DFT results

crystal	case	theory	remark	result
amorphous Ta2O5 with 4.7 OH per nm²	reaction O-H* + Ru(tmm)(CO)3 → O-Ru(CO)3(tmm·H)* (Ru(tmm)(CO)3 = tricarbonyl(trimethylenemethane)ruthenium) at a full inhibitor layer of ethanol (bound by EtOH + OH* → C2H5O* + H2O; 4.7 per nm²), less one molecule per cell,, 1.27 nm² cell, gas at 10 Pa	transition-state theory on rev-vdW-DF2//r2SCAN+rVV10	not checked against measurements; one patch of a glass that a learned potential made; the product can fall back, so it assumes a further step that takes 1 s; the slab has a lower form; with estimated vibrations	log10 of the net rate per site in s⁻¹ at 150 °C, ignoring competing reactions -10.1; log10 of the net rate per site in s⁻¹ at 250 °C, ignoring competing reactions -9.9; log10 of the net rate per site in s⁻¹ at 350 °C, ignoring competing reactions -10.6
amorphous SiO2 with 4.1 OH per nm²	reaction O-H* + RuO4 → O-RuO3(OH)* at a full inhibitor layer of methanesulfonic acid (bound by MeSO3H + OH* → CH3SO3* + H2O; 3.4 per nm²), 1.45 nm² cell, gas at 10 Pa	transition-state theory on optB88-vdW//r2SCAN+rVV10	not checked against measurements; one patch of a glass that a learned potential made; the product can fall back, so it assumes a further step that takes 1 s; the slab has a lower form; with estimated vibrations	log10 of the net rate per site in s⁻¹ at 150 °C, ignoring competing reactions -28.5; log10 of the net rate per site in s⁻¹ at 250 °C, ignoring competing reactions -25.3; log10 of the net rate per site in s⁻¹ at 350 °C, ignoring competing reactions -23.2
amorphous Al2O3 with 7.2 OH per nm²	reaction O-H* + MoO2Cl2 → O-MoO2Cl* + HCl at a full inhibitor layer of 1,3-diisopropylimidazol-2-ylidene (bound by IiPr → IiPr*; 0.9 per nm²), 1.11 nm² cell, gas at 10 Pa	transition-state theory on ωB97M-V//r2SCAN+rVV10	not checked against measurements; one patch of a glass that a learned potential made; the slab has a lower form; with estimated vibrations	log10 of the net rate per site in s⁻¹ at 250 °C, ignoring competing reactions 4.1; log10 of the net rate per site in s⁻¹ at 400 °C, ignoring competing reactions 4.2; log10 of the net rate per site in s⁻¹ at 550 °C, ignoring competing reactions 4.1
amorphous TiO2 with 4.1 OH per nm²	reaction O-[C4H12NSi]* + Hf(NMe2)4 → O-Hf(NMe2)3* + [C4H12NSi]NMe2* (Hf(NMe2)4 = tetrakis(dimethylamido)hafnium) at a full inhibitor layer of bis(dimethylamino)dimethylsilane (bound by SiMe2(NMe2)2 + H* → SiC4H12N* + C2H7N; 2.0 per nm²), 1.46 nm² cell, gas at 10 Pa	transition-state theory on rev-vdW-DF2//r2SCAN+rVV10	not checked against measurements; from a constrained structure, not a true saddle; one patch of a glass that a learned potential made; the product can fall back, so it assumes a further step that takes 1 s; the true top may be higher; with estimated vibrations	log10 of the net rate per site in s⁻¹ at 150 °C, ignoring competing reactions -14.1; log10 of the net rate per site in s⁻¹ at 250 °C, ignoring competing reactions -15.1; log10 of the net rate per site in s⁻¹ at 350 °C, ignoring competing reactions -15.7
Si(100)-(2×1), with one H on each dimer atom	reaction Si-H* + MoCp2H2 → Si-MoH2(C5H5)* + CpH (MoCp2H2 = bis(cyclopentadienyl)dihydridomolybdenum), 1.18 nm² cell, gas at 10 Pa	transition-state theory on r2SCAN+rVV10	this method missed its lab check on sticking probabilities; a higher saddle may lie on the way; a lower path may exist; an upper limit; with estimated vibrations	log10 of the net rate per site in s⁻¹ at 150 °C, ignoring competing reactions -12.9; log10 of the net rate per site in s⁻¹ at 250 °C, ignoring competing reactions -10.5; log10 of the net rate per site in s⁻¹ at 350 °C, ignoring competing reactions -8.8; log10 of the net rate per site in s⁻¹ at 450 °C, ignoring competing reactions -7.6
bare Mo(110)	reaction Hf(NMe2)4 → Hf(NMe2)3* + NMe2* (Hf(NMe2)4 = tetrakis(dimethylamido)hafnium) at a full inhibitor layer of pyridine (bound by pyridine → C5H4N* + ½ H2; 4.6 per nm²), 1.54 nm² cell, gas at 10 Pa	transition-state theory on optB88-vdW//r2SCAN+rVV10	not checked against measurements; a higher saddle may lie on the way; with estimated vibrations	log10 of the net rate per site in s⁻¹ at 150 °C, ignoring competing reactions -42.4; log10 of the net rate per site in s⁻¹ at 250 °C, ignoring competing reactions -35.5; log10 of the net rate per site in s⁻¹ at 350 °C, ignoring competing reactions -30.8
Cu native-oxide surrogate, Cu₂O(100) with 5.6 bridging OH per square nanometer	reaction Hf(NMe2)4 → Hf(NMe2)3* + NMe2* (Hf(NMe2)4 = tetrakis(dimethylamido)hafnium) at a full inhibitor layer of bis(dimethylamino)dimethylsilane (bound by SiMe2(NMe2)2 + H* → SiC4H12N* + C2H7N; 1.4 per nm²), A = 1.43 nm², P = 10 Pa	transition-state theory on HSE06-D3(BJ)//r2SCAN+rVV10	not checked against measurements; from a constrained structure, not a true saddle; in the adsorbed product the ligand only bridges to the surface; the product can fall back, so it assumes a further step that takes 1 s; with estimated vibrations	log10 of the net rate per site in s⁻¹ at 150 °C, ignoring competing reactions -35.7; log10 of the net rate per site in s⁻¹ at 250 °C, ignoring competing reactions -32.4; log10 of the net rate per site in s⁻¹ at 350 °C, ignoring competing reactions -30.2
a-HfO₂ with an OH site density of 6.7 sites/nm²	reaction O-H* + Ru(EtCp)2 → O-Ru(EtCp)* + EtCpH (Ru(EtCp)2 = bis(ethylcyclopentadienyl)ruthenium) at a full inhibitor layer of 3-hexyne (bound by hexyne + H* → C6H11*; 2.5 per nm²), less one molecule per cell,, A = 1.19 nm², P = 10 Pa	transition-state theory on rev-vdW-DF2//r2SCAN+rVV10	not checked against measurements; crowded by its periodic images; from a constrained structure, not a true saddle; one patch of a glass that a learned potential made; with estimated vibrations	log10 of the net rate per site in s⁻¹ at 150 °C, ignoring competing reactions -20.8; log10 of the net rate per site in s⁻¹ at 250 °C, ignoring competing reactions -17.2; log10 of the net rate per site in s⁻¹ at 350 °C, ignoring competing reactions -14.6
amorphous Si₃N₄ with 4.3 NH₂ and 4.3 NH per 100 Å² of surface	reaction [C2H4S2]H* + MoCl5 → [C2H4S2]MoCl4* + HCl at a full inhibitor layer of 1,2-ethanedithiol (bound by ethanedithiol + NH2* → C2H5S2* + NH3; 3.4 per nm²), A = 1.16 nm², P = 10 Pa	transition-state theory on r2SCAN+rVV10	not checked against measurements; its edge-sharing tetrahedra may be unusually reactive; one patch of a glass that a learned potential made; the reference layer relaxed to a lower form; the slab has a lower form; with estimated vibrations	log10 of the net rate per site in s⁻¹ at 250 °C, ignoring competing reactions 2.3; log10 of the net rate per site in s⁻¹ at 400 °C, ignoring competing reactions 1.7; log10 of the net rate per site in s⁻¹ at 550 °C, ignoring competing reactions 1.3
bare TiN(100)	reaction Ru(chd)(CO)3 → Ru(chd)(CO)2* + CO* (Ru(chd)(CO)3 = tricarbonyl(1,3-cyclohexadiene)ruthenium) at a full inhibitor layer of butanethiol (bound by BuSH → C4H9S* + ½ H2; 5.6 per nm²), 1.78 nm² cell, gas at 10 Pa	transition-state theory on optB88-vdW//r2SCAN+rVV10	not checked against measurements; from a constrained structure, not a true saddle; its electronic state is in doubt; the final products' energy is unknown; the reference layer relaxed to a lower form; with estimated vibrations	log10 of the net rate per site in s⁻¹ at 150 °C, ignoring competing reactions -78.4; log10 of the net rate per site in s⁻¹ at 250 °C, ignoring competing reactions -64.0; log10 of the net rate per site in s⁻¹ at 350 °C, ignoring competing reactions -54.1
bare Ru(0001)	reaction [CHO2]* + Ru(tmm)(CO)3 → [CHO2]Ru(tmm)(CO)2* + CO (Ru(tmm)(CO)3 = tricarbonyl(trimethylenemethane)ruthenium) at a full inhibitor layer of HCOOH (bound by HCOOH → CHO2* + ½ H2; 7.6 per nm²), less one molecule per cell,, 1.57 nm² cell, gas at 10 Pa	transition-state theory on rev-vdW-DF2//r2SCAN+rVV10	not checked against measurements; from a constrained structure, not a true saddle; the final products' energy is unknown; with estimated vibrations	log10 of the net rate per site in s⁻¹ at 150 °C, ignoring competing reactions -26.1; log10 of the net rate per site in s⁻¹ at 250 °C, ignoring competing reactions -21.4; log10 of the net rate per site in s⁻¹ at 350 °C, ignoring competing reactions -18.1
clean W(110)	reaction Mo(CO)6 → Mo(CO)6* (between the inhibitors) at a full inhibitor layer of isopropanol (bound by iPrOH → C3H7O* + ½ H2; 4.0 per nm²), less one molecule per cell,, A = 1.48 nm², P = 10 Pa	transition-state theory on optB88-vdW//r2SCAN+rVV10	not checked against measurements; from a constrained structure, not a true saddle; the inhibitors move aside, over an unknown barrier; the top may be a constrained point on the way into the layer; with estimated vibrations	log10 of the net rate per site in s⁻¹ at 150 °C, ignoring competing reactions -7.3; log10 of the net rate per site in s⁻¹ at 250 °C, ignoring competing reactions -6.4; log10 of the net rate per site in s⁻¹ at 350 °C, ignoring competing reactions -5.7
native cobalt oxide, modelled as wurtzite CoO(0001) with 5.7 bridging OH/nm²	reaction MoCl5 → MoCl4* + Cl* at a full inhibitor layer of acetic acid (bound by AcOH + OH* → C2H3O2* + H2O; 5.7 per nm²), less one molecule per cell,, A = 1.40 nm², P = 10 Pa	transition-state theory on rev-vdW-DF2//r2SCAN+rVV10	not checked against measurements; from a constrained structure, not a true saddle; in the adsorbed product the ligand only bridges to the surface; its electronic state is in doubt; other bonds change too; the rate leaves out the wait in a deeper state, so may be far too fast; the top may be a constrained point on the way into the layer; this method nearly closes the oxide's gap; with estimated vibrations	log10 of the net rate per site in s⁻¹ at 250 °C, ignoring competing reactions 4.1; log10 of the net rate per site in s⁻¹ at 400 °C, ignoring competing reactions 4.0; log10 of the net rate per site in s⁻¹ at 550 °C, ignoring competing reactions 3.0
clean Pt(111)	reaction [C5H6O2]H* + HfCl4 → [C5H6O2]HfCl3* + HCl at a full inhibitor layer of acetylacetone (enol) (bound by Hacac → C5H7O2* + ½ H2; 2.4 per nm²), A = 1.67 nm², P = 10 Pa	transition-state theory on rev-vdW-DF2//r2SCAN+rVV10	not checked against measurements; with estimated vibrations	log10 of the net rate per site in s⁻¹ at 150 °C, ignoring competing reactions 1.3; log10 of the net rate per site in s⁻¹ at 250 °C, ignoring competing reactions 1.0; log10 of the net rate per site in s⁻¹ at 350 °C, ignoring competing reactions 0.8
hydroxylated m-ZrO₂(1̄11) with 4.5 × 10¹⁴ bridging OH/cm²	reaction O-H* + MoCl5 → O-MoCl4* + HCl at a full inhibitor layer of (dimethylamino)trimethylsilane (bound by SiMe3(NMe2) + H* → SiC3H9* + C2H7N; 3.0 per nm²), A = 1.33 nm², P = 10 Pa	transition-state theory on r2SCAN+rVV10	not checked against measurements; a surface atom is drawn up, over an unknown barrier; from a constrained structure, not a true saddle; other bonds change too; with estimated vibrations	log10 of the net rate per site in s⁻¹ at 250 °C, ignoring competing reactions -19.8; log10 of the net rate per site in s⁻¹ at 400 °C, ignoring competing reactions -15.5; log10 of the net rate per site in s⁻¹ at 550 °C, ignoring competing reactions -12.7
clean Cu(111)	reaction RuO4 → RuO3* + O* at a full inhibitor layer of benzenethiol (bound by PhSH → C6H5S* + ½ H2; 5.4 per nm²), A = 1.48 nm², P = 10 Pa	transition-state theory on optB88-vdW//r2SCAN+rVV10	not checked against measurements; from a constrained structure, not a true saddle; the adsorbed precursor is ionized, so this holds only at about one per cell; the final products' energy is unknown; the top may be a constrained point on the way into the layer; with estimated vibrations	log10 of the net rate per site in s⁻¹ at 150 °C, ignoring competing reactions -36.7; log10 of the net rate per site in s⁻¹ at 250 °C, ignoring competing reactions -29.5; log10 of the net rate per site in s⁻¹ at 350 °C, ignoring competing reactions -24.7